- hexagonal Ca5Bi3 in P6_3/mcm, No. 193: HSEsol density of states within about 0.4 eV of the Fermi level 0.230 states/eV per atom